First-principles data

formula, symmetry, functional, ΔEf [eV/atom]
Rb3GeO3, C2/m, DFT (r2SCAN), -1.69